Simulation summary

Crystal & Symmetry & System & Theory & Remark & Result \\
\hline
cesium vanadium chloride (CsVCl$_{6}$) & No. 216 & $\mathrm{Sn_{V}}$ center, 1 out of 4 & r²SCAN & doubtful: the moment doesn't fit the electron count, so bands are partly filled on this k-mesh & total magnetic moment per cell 0.501 Bohr magnetons; highest spin moment of any atom 0.050 Bohr magnetons \\
MoSSe & No. 156 & $\mathrm{Re_{Mo}}$ center (next to 3 S and 3 Se), 1 out of 12 & rev-vdW-DF2 & doubtful & total magnetic moment per cell 0.483 Bohr magnetons; highest spin moment of any atom 0.162 Bohr magnetons \\
ScCd3InO6 & R3m & Au substituting for Cd (site 2 of 3), 1 in 12 & GGA-PBEsol & doubtful: the cell isn't fully relaxed & total magnetic moment per cell 0.333 Bohr magnetons; highest spin moment of any atom 0.085 Bohr magnetons \\
chromium diboride (CrB$_{2}$) & No. 194 & neutral $\mathrm{V_{B}}$ center (site 3 of 3), 48-atom host supercell & GGA-PBEsol & doubtful & total magnetic moment per cell 1.407 Bohr magnetons \\